DFT results

compound  space group  system  theory  remark  result  expt.
cubic AgAsF6Rb2  Fm-3m  -  r2SCAN+D3(BJ)-ATM  -  volume per atom 17.2 Å³/atom  -
cubic lithium arsenide  Pm-3n  -  DFT-PBEsol  doubtful  mean clamped-ion dielectric constant 9.620; direction-averaged n(0) 3.102  Li3As (P63/mmc): refractive index = 2.28 (at 589 nm, only one index listed)
triclinic Cd2Mg3ZnO6 (cadmium magnesium zinc oxide)  P1  -  DFT-HSE06  without LO-TO splitting  top zone-centre optical mode 553 cm^-1  -
K2Lu4TaNbO12  Cm  -  BEEF-vdW  doubtful  electron effective mass m* 3.32 m₀  -
tetragonal CaPtN (calcium platinum nitride)  P42/mmc  +4.5% biaxial strain in (110), no Poisson relaxation  DFT-PBEsol  without LO-TO splitting  top zone-centre optical mode 777 cm^-1  -
VRu2Si  P4/mmm  -  DFT-PBEsol  -  volume per atom 12.6 Å³/atom  -
TiSiC2  R3m  -  DFT (LDA)  -  volume per atom 11.3 Å³/atom  -
Sr2CuAgP2  P-6m2  -  DFT-PBEsol  -  bulk modulus 68 GPa  -
monoclinic aluminium niobate  P2/c  +2% biaxial strain in (100), no Poisson relaxation  DFT-PBEsol  -  min. optical phonon freq. at Γ (imag. as negative) 142.6 cm^-1; mean clamped-ion dielectric constant 5.062; direction-averaged n(0) 2.250  -
cubic La-Ag compound LaAg5  F-43m  -  mBEEF  -  calculated E_gap 0.00 eV  -
Ba2MgS3  P-3m1  -  DFT-HSE06  -  ρ 4.025 g/cm^3; nearest-neighbor distance averaged over all atoms 2.959 angstrom; a-axis lattice constant 4.242 angstrom; unit-cell parameter c 10.46 angstrom; average of the 6 shortest interatomic distances from the Ba site 3.127 angstrom  -
RhNiCuAl3  P4mm  -  MACE-MPA-0 (machine-learned potential)  without LO-TO splitting  top zone-centre optical mode 340 cm^-1  -